DFT results

With PBEsol, we obtain for a neutral N interstitial in La2IrRh3Ga4 in P-4m2 (30-atom cell) a DOS within ~0.4 eV of E_F of 0.438 states/eV per atom.

Calculations on Cu2Hf3Rh in P4/mmm with PET-OMAD-S (machine-learned potential) (remark: without LO-TO splitting) yield a highest-frequency Γ mode without LO–TO splitting of 147 cm⁻¹.

Calculations on Sr2RuNiSi2 in P-4m2 with r2SCAN+rVV10 yield a cell volume per atom of 23.6 Å^3/atom.

Calculations on a (100) slab of Rh3Ru (thickness ≈ 8 Å, Fe substituted for the outermost Ru) with AM05 yield a net magnetization of 0.45 μB per atom.

With LDA, we obtain for arsenic on the selenium site (next to 4 Zn) in ordered Cd0.125Zn0.875S0.75Se0.25 in P1 (site fraction 1/4) (remark: doubtful: it includes the strain energy of another functional's geometry) an energy of substitution of 2.00 eV.

Calculations on Ca2GaSi in Amm2 with vdW-DF-cx yield a calculated E_g of 0.00 eV.

With r2SCAN, we obtain for AgCuSe4ZnZr in C2 a calculated E_g of 1.10 eV.

With HSE06, we obtain for a (11-20) slab of AgAl6 in R-3m (7.2 Å thick film) an E_vac − E_F of 4.03 eV.

With MACE-MPA-0 (machine-learned potential), we obtain for a (100) slab of Ga2Mo2Ti in P4/mbm (13.3 Å thick film) a surface energy γ of 2.37 J m⁻².

With optB88-vdW, we obtain for Nb3Mo2Co in P4/mmm a calculated E_g of 0.00 eV.

Calculations on ordered In0.6Ga0.4Te0.6Se0.4 in I4/mmm with PBEsol yield a DOS within ~0.2 eV of E_F of 0.406 states/eV per atom.

Calculations on the (101) surface of Rb2NiBr4Cl2 in I4/mmm (5.8 Å film) with r2SCAN yield a mean nearest-neighbor separation of 2.558 Å, a z_max − z_min of the slab's atomic positions of 2.894 Å and a shortest nearest-neighbor distance of 2.231 Å.

Calculations on InGa2P3 in C2/m with PBEsol yield a cell volume per atom of 21.8 Å^3/atom.

With r2SCAN, we obtain for the (110) surface of PbPo in Fm-3m (13.9 Å film) a mean nearest-neighbor separation of 3.148 Å, a z_max − z_min of the slab's atomic positions of 12.34 Å and a shortest nearest-neighbor distance of 3.131 Å.

With LDA, we obtain for a (001) slab of Sn2YZn2 in Cmcm (6.5 Å thick film) (remark: doubtful) a DOS within ~0.2 eV of E_F of 0.708 states/eV per atom.

With PET-MAD-S 1.6 (machine-learned potential), we obtain for Pb2Se3Sr in Immm a Θ_D (elastic) of 211.0 K.

With r2SCAN, we obtain for Al5S6 in C2/m a lattice constant a of 6.169 Å, a cell length b of 10.64 Å, a length of lattice vector c of 6.161 Å, a mass per unit volume of 2.853 g cm⁻³, a mean nearest-neighbor separation of 2.428 Å and an interaxial angle β in the conventional cell of 109.6 degrees.

Calculations on the (001) surface of Ca2BN2F in Pnma (14.9 Å film) with HSE06 yield a VBM depth below vacuum of 5.22 eV.

With HSE06, we obtain for a (010) slab of Mn2S4Ti in Cm (4.8 Å thick film) (remark: doubtful) a VBM depth below vacuum of 5.72 eV.

Calculations on HfZr3N4 in P4/mmm with PBEsol (remark: without LO-TO splitting) yield a highest-frequency Γ mode without LO–TO splitting of 529 cm⁻¹.

Calculations on BaCaSb in P4/nmm with optB88-vdW yield a DOS within ~0.4 eV of E_F of 1.159 states/eV per atom.

With rSCAN, we obtain for indium on the tin site in O4SnW in P213 (site fraction 1/4) a calculated widest band gap in the vicinity of the Fermi level of 1.438 eV and a calculated E_LUMO − E_HOMO of 0.935 eV. In experiments on undoped O4SnW (β, P213), the optical gap is 2.91 eV (powder, microcubes).

Calculations on a (110) slab of As2Ga3Sb in Cmc21 (12.1 Å thick film) with HISS+SOC yield a calculated E_g of 1.65 eV.

Calculations on chlorine on the bromine site in BrOYb in P4/nmm (site fraction 1/8) with rVV10 yield an energy of substitution of -0.32 eV.

Calculations on Ga2Al2P3As in Cmm2 with HSEsol yield a calculated E_g of 1.85 eV.

With r2SCAN, we obtain for silicon on the indium site in InTe in Fm-3m (site fraction 1/16) an energy of substitution of 1.58 eV.

Calculations on the neutral antimony vacancy (site 1 of 2) in Sb2Se5Sn in P1 (32-atom simulation cell) with r2SCAN+D3(BJ) yield a net spin magnetization integrated over the cell of 1 μB and a maximum spin magnetic moment on a single atom of 0.346 μB.

Calculations on AsCd2IMg2Se2 in P1 with PET-OMat-S (machine-learned potential) yield a polycrystalline transverse sound velocity of 1.791 km/s and a Θ_D (elastic) of 190.5 K.

Calculations on Ga4NP2Sb in P3m1 with PBEsol yield a bulk elastic modulus of 80 GPa.

Calculations on a (111) slab of GaMg3 in Pm-3m (12.4 Å thick film) with HISS yield a calculated E_g of 0.00 eV.

Calculations on a (110) slab of Co5Mn3Ni2 in P4/mmm (6.9 Å thick film) with LDA (remark: not the ground state) yield an E_vac − E_F of 4.51 eV.

With HSE12s, we obtain for a (0001) slab of Nb5Ta2 in R-3m (13.3 Å thick film) a calculated E_g of 0.00 eV.